Simulation summary

surface decomposition of Al(CH$_{3}$)Br* to Al(CH$_{3}$)* + Br* on the Al termination of Al$_{3}$Ti(110) was studied in r²SCAN+rVV10//rev-vdW-DF2 (remark: the same calculation in rev-vdW-DF2 missed its lab check; the top lies below the separated reactants or products), where its activation energy from the adsorbed reactant equals 0.16 eV. Within RPBE//rev-vdW-DF2, the reaction Pt(cod)* → Pt(cyclo[CH2CH2CHCHCH2CHCHCH])* + H* on Si-terminated PtSi(011) (axes b < a < c) (cod: 1,5-cyclooctadiene) is found to have an activation energy from the adsorbed reactant of 1.61 eV.